We ran r2SCAN+rVV10 on 4H-SiC(0001), with one H on each top Si atom, after adsorbing 4.1 HF per nm² (0.98 nm^2 surface supercell) (remark: a rebuilt layer, which a real surface needn't reach; on the hexagonally stacked one of this polytype's two terraces) and found that its Bader charge before modification (mean), lifted surface C bonded to 1 added H is -2.89 e, its final mean Bader charge on lifted surface C with 1 bonds to added H is -1.54 e, its average length on the unmodified surface of the back bonds to Si that stay intact, for surface C later lifted and bonded to 1 added H is 1.879 Å and its mean d(C–Si) of intact back bonds after modification (lifted surface C bearing 1 added H) is 1.862 Å.

We ran r2SCAN+rVV10 on initially bare NiAl(110), after adsorbing 8.7 N per nm² (0.92 nm² cell) (remark: a rebuilt layer, which a real surface needn't reach; r2SCAN+rVV10's magnetism here may be an artefact; this coverage is unstable against its neighbours, or a lower structure was missed) and found that its Bader charge before modification (mean), lifted surface Al bonded to 3 added N is 1.51 e, its final mean Bader charge on lifted surface Al with 3 bonds to added N is 2.39 e, its average length on the unmodified surface of the back bonds to Ni that stay intact, for surface Al later lifted and bonded to 3 added N is 2.482 Å and its mean d(Al–Ni) of intact back bonds after modification (lifted surface Al bearing 3 added N) is 2.494 Å.

We ran r2SCAN+rVV10 on an α-cristobalite SiO2(101) slab with 4.9 surface F per nm² plus 2 F in place of each of 2.5 O per nm² (1.63 nm^2 surface supercell) and found that its initial mean Bader charge of surface Si later bonded to 1 added F is 3.37 e, its mean QTAIM (Bader) atomic charge of surface Si in the modified surface, 1 added F attached is 3.38 e, its initial mean bond distance to back-bonded O neighbors, intact bonds, for surface Si that takes up 1 added F is 1.612 Å and its dbb(Si–O), mean over intact back bonds, after modification, surface Si bonded to 1 added F is 1.603 Å.

We ran r2SCAN+rVV10 on the fluorinated MgO(111) surface (13.1 bridging F/nm²) after substitution of 1.1 O/nm² with 2 F per O (0.92 nm^2 surface supercell) (remark: a rebuilt layer, which a real surface needn't reach) and found that its Bader charge before modification (mean), lifted surface Mg bonded to 1 added F is 1.76 e, its final mean Bader charge on lifted surface Mg with 1 bonds to added F is 1.78 e, its mean length of the intact back bonds to F before the modification (lifted surface Mg bonded to 1 F of the added atoms) is 1.964 Å and its mean length of the intact back bonds to F after the modification (lifted surface Mg bonded to 1 F of the added atoms) is 1.954 Å.

We ran r2SCAN+rVV10 on the Ag(111) surface carrying 3.5 adsorbed iodine atoms per nm², with no termination before adsorption (0.86 nm^2 surface supercell) and found that its initial mean Bader charge of surface Ag later bonded to 1 added I is -0.02 e, its mean QTAIM (Bader) atomic charge of surface Ag in the modified surface, 1 added I attached is 0.08 e, its initial mean bond distance to back-bonded Ag neighbors, intact bonds, for surface Ag that takes up 1 added I is 2.881 Å and its dbb(Ag–Ag), mean over intact back bonds, after modification, surface Ag bonded to 1 added I is 2.886 Å.

When a rearranged form of fluorinated rutile TiO2(110), with terminal F and bridging F, after adsorbing 1.7 HF per nm² (1.15 nm² cell) is calculated with r2SCAN+rVV10 (remark: a rebuilt layer, which a real surface needn't reach; sensitive to the slab's thickness), the initial mean Bader charge of surface O later bonded to 1 added H is -1.11 e, the mean QTAIM (Bader) atomic charge of surface O in the modified surface, 1 added H attached is -1.29 e, the initial mean bond distance to back-bonded Ti neighbors, intact bonds, for surface O that takes up 1 added H is 1.925 Å and the dbb(O–Ti), mean over intact back bonds, after modification, surface O bonded to 1 added H is 2.114 Å.

When initially bare Ge(100), with buckled dimers (p(2×2)), after adsorbing 6.3 N per nm² (1.28 nm² cell) is calculated with r2SCAN+rVV10 (remark: a rebuilt layer, which a real surface needn't reach), the Bader charge before modification (mean), lifted surface Ge bonded to 2 added N is 0.03 e and the final mean Bader charge on lifted surface Ge with 2 bonds to added N is 1.12 e.

We ran r2SCAN+rVV10 on the Pt(111) surface carrying 15.0 adsorbed chlorine atoms per nm², with no termination before adsorption (0.80 nm^2 surface supercell) (remark: a rebuilt layer, which a real surface needn't reach; r2SCAN+rVV10's magnetism here may be an artefact) and found that its initial mean Bader charge of surface Pt later bonded to 1 added Cl is -0.04 e, its mean QTAIM (Bader) atomic charge of surface Pt in the modified surface, 1 added Cl attached is 0.15 e, its initial mean bond distance to back-bonded Pt neighbors, intact bonds, for surface Pt that takes up 1 added Cl is 2.782 Å and its dbb(Pt–Pt), mean over intact back bonds, after modification, surface Pt bonded to 1 added Cl is 2.777 Å.

When the molybdenum (110) surface with a half-monolayer (2×1) oxygen overlayer in threefold hollow sites, after adsorption of 14.3 chlorine atoms per square nanometer (1.12 nm^2 surface supercell) is calculated with r2SCAN+rVV10 (remark: a rebuilt layer, which a real surface needn't reach), the initial mean Bader charge of surface Mo later bonded to 1 added Cl is 0.51 e, the mean QTAIM (Bader) atomic charge of surface Mo in the modified surface, 1 added Cl attached is 0.87 e, the mean length of the intact back bonds to Mo, O before the modification (surface Mo bonded to 1 Cl of the added atoms) is 2.565 Å and the mean length of the intact back bonds to Mo, O after the modification (surface Mo bonded to 1 Cl of the added atoms) is 2.622 Å.

We ran r2SCAN+rVV10 on fluorinated α-Al2O3(0001) (15.3 bridging F nm⁻²) after exchange of 4.4 O nm⁻² for 2 F apiece (1.37 nm^2 surface supercell) (remark: a rebuilt layer, which a real surface needn't reach) and found that its Bader charge before modification (mean), lifted surface Al bonded to 2 added F is 2.62 e, its final mean Bader charge on lifted surface Al with 2 bonds to added F is 2.64 e, its mean length of the intact back bonds to F before the modification (lifted surface Al bonded to 2 F of the added atoms) is 1.757 Å and its mean length of the intact back bonds to F after the modification (lifted surface Al bonded to 2 F of the added atoms) is 1.791 Å.

We ran r2SCAN+rVV10 on hydroxylated wurtzite ZnO(0001) with 5.6 bridging OH per nm², plus 7.4 HF per nm² adsorbed on it (1.08 nm^2 surface supercell) (remark: a rebuilt layer, which a real surface needn't reach; the polar slab has an unscreened field) and found that its Bader charge before modification (mean), lifted surface O bonded to 2 added H is -1.27 e, its final mean Bader charge on lifted surface O with 2 bonds to added H is -1.26 e, its average length on the unmodified surface of the back bonds to Zn that stay intact, for surface O later lifted and bonded to 2 added H is 2.057 Å and its mean d(O–Zn) of intact back bonds after modification (lifted surface O bearing 2 added H) is 2.141 Å.

When O adsorbed on clean RuAl(110), coverage 23.9 nm⁻² (1.00 nm^2 surface supercell) is calculated with r2SCAN+rVV10 (remark: a rebuilt layer, which a real surface needn't reach; r2SCAN+rVV10's magnetism here may be an artefact), the Bader charge before modification (mean), lifted surface Al bonded to 5 added O is 2.16 e and the final mean Bader charge on lifted surface Al with 5 bonds to added O is 2.59 e.

We ran r2SCAN+rVV10 on hydroxylated rutile SnO2(110), with 4.7 terminal OH and 4.7 bridging OH per nm², after adsorbing 4.7 HCl per nm² (1.29 nm^2 surface supercell) (remark: sensitive to the slab's thickness) and found that its initial mean Bader charge of surface O later bonded to 1 added H is -1.24 e and its mean QTAIM (Bader) atomic charge of surface O in the modified surface, 1 added H attached is -1.24 e.

We ran r2SCAN+rVV10 on the Ru(10-10) surface carrying 1.1 adsorbed oxygen atoms per nm², with no termination before adsorption (0.92 nm^2 surface supercell) (remark: its electronic state is in doubt; r2SCAN+rVV10's magnetism here may be an artefact) and found that its initial mean Bader charge of surface Ru later bonded to 1 added O is -0.04 e, its mean QTAIM (Bader) atomic charge of surface Ru in the modified surface, 1 added O attached is 0.24 e, its initial mean bond distance to back-bonded Ru neighbors, intact bonds, for surface Ru that takes up 1 added O is 2.633 Å and its dbb(Ru–Ru), mean over intact back bonds, after modification, surface Ru bonded to 1 added O is 2.655 Å.

When fluorinated monoclinic-phase HfO2(-111) in a rearranged configuration carrying F, with O atoms replaced at an areal density of 4.6 nm⁻², each by 2 F (1.31 nm^2 surface supercell) is calculated with r2SCAN+rVV10 (remark: a rebuilt layer, which a real surface needn't reach), the initial mean Bader charge of surface Hf later bonded to 1 added F is 2.76 e, the mean QTAIM (Bader) atomic charge of surface Hf in the modified surface, 1 added F attached is 2.79 e, the mean bond length before surface modification of the Hf–F and Hf–O backbonds that stay unbroken (surface Hf that binds 1 of the added F atoms) is 2.139 Å and the mean interatomic distance along the retained back-bonds between surface Hf bound to 1 newly introduced F and its F and O neighbours, following modification is 2.130 Å.

When fluorinated bixbyite In2O3(111) (3.4 bridging F/nm²) after adsorption of 4.5 HF/nm² (1.78 nm^2 surface supercell) is calculated with r2SCAN+rVV10 (remark: a rebuilt layer, which a real surface needn't reach), the initial mean Bader charge of surface O later bonded to 1 added H is -1.25 e, the mean QTAIM (Bader) atomic charge of surface O in the modified surface, 1 added H attached is -1.24 e, the initial mean bond distance to back-bonded In neighbors, intact bonds, for surface O that takes up 1 added H is 2.142 Å and the dbb(O–In), mean over intact back bonds, after modification, surface O bonded to 1 added H is 2.234 Å.

We ran r2SCAN+rVV10 on an otherwise bare Y2O3(111) slab in the bixbyite structure carrying 4.6 adsorbed HF per nm² (1.94 nm^2 surface supercell) (remark: a rebuilt layer, which a real surface needn't reach) and found that its initial mean Bader charge of surface O later bonded to 1 added H is -1.46 e, its mean QTAIM (Bader) atomic charge of surface O in the modified surface, 1 added H attached is -1.35 e, its initial mean bond distance to back-bonded Y neighbors, intact bonds, for surface O that takes up 1 added H is 2.207 Å and its dbb(O–Y), mean over intact back bonds, after modification, surface O bonded to 1 added H is 2.490 Å.

When initially bare TiN(100), after replacing 8.4 N per nm² by 2 O each (0.71 nm^2 surface supercell) is calculated with r2SCAN+rVV10 (remark: a rebuilt layer, which a real surface needn't reach), the Bader charge before modification (mean), lifted surface Ti bonded to 3 added O is 1.84 e, the final mean Bader charge on lifted surface Ti with 3 bonds to added O is 2.06 e, the average length on the unmodified surface of the back bonds to N that stay intact, for surface Ti later lifted and bonded to 3 added O is 2.119 Å and the mean d(Ti–N) of intact back bonds after modification (lifted surface Ti bearing 3 added O) is 1.881 Å.

When initially bare α-MoO3(010), after adsorbing 7.0 HF per nm² (1.29 nm² cell) is calculated with r2SCAN+rVV10 (remark: a rebuilt layer, which a real surface needn't reach; the slab may be too thin), the Bader charge before modification (mean), lifted surface O bonded to 2 added H is -0.70 e and the final mean Bader charge on lifted surface O with 2 bonds to added H is -1.21 e.

We ran r2SCAN+rVV10 on AlN(10-10), with one OH on each top Al and one H on each top N, after adsorbing 1.1 HCl per nm² (0.93 nm² cell) (remark: the starting surface has a lower form) and found that its initial mean Bader charge of surface O later bonded to 1 added H is -1.45 e and its mean QTAIM (Bader) atomic charge of surface O in the modified surface, 1 added H attached is -1.23 e.

We ran r2SCAN+rVV10 on initially bare InP(110), after adsorbing 0.7 HF per nm² (1.47 nm² cell) and found that its initial mean Bader charge of surface P later bonded to 1 added H is -0.82 e, its mean QTAIM (Bader) atomic charge of surface P in the modified surface, 1 added H attached is -0.15 e, its initial mean bond distance to back-bonded In neighbors, intact bonds, for surface P that takes up 1 added H is 2.528 Å and its dbb(P–In), mean over intact back bonds, after modification, surface P bonded to 1 added H is 2.581 Å.

We ran r2SCAN+rVV10 on the surface obtained from bare a-InGaZnO4 by exchanging 1.7 O per nm² for 2 Cl apiece (1.16 nm^2 surface supercell) (remark: one patch of a glass that a learned potential made) and found that its initial mean Bader charge of surface Zn later bonded to 1 added Cl is 1.29 e, its mean QTAIM (Bader) atomic charge of surface Zn in the modified surface, 1 added Cl attached is 1.29 e, its initial mean bond distance to back-bonded O neighbors, intact bonds, for surface Zn that takes up 1 added Cl is 1.950 Å and its dbb(Zn–O), mean over intact back bonds, after modification, surface Zn bonded to 1 added Cl is 1.947 Å.

We ran r2SCAN+rVV10 on the Al(111) surface carrying 1.2 adsorbed sulfur atoms per nm², with no termination before adsorption (0.83 nm^2 surface supercell) and found that its initial mean Bader charge of surface Al later bonded to 1 added S is 0.01 e, its mean QTAIM (Bader) atomic charge of surface Al in the modified surface, 1 added S attached is 0.57 e, its initial mean bond distance to back-bonded Al neighbors, intact bonds, for surface Al that takes up 1 added S is 2.833 Å and its dbb(Al–Al), mean over intact back bonds, after modification, surface Al bonded to 1 added S is 2.871 Å.

When initially bare monoclinic ZrO2(-111), after replacing 0.8 O per nm² by 2 Cl each (1.33 nm² cell) is calculated with r2SCAN+rVV10, the initial mean Bader charge of surface Zr later bonded to 1 added Cl is 2.65 e, the mean QTAIM (Bader) atomic charge of surface Zr in the modified surface, 1 added Cl attached is 2.64 e, the initial mean bond distance to back-bonded O neighbors, intact bonds, for surface Zr that takes up 1 added Cl is 2.168 Å and the dbb(Zr–O), mean over intact back bonds, after modification, surface Zr bonded to 1 added Cl is 2.156 Å.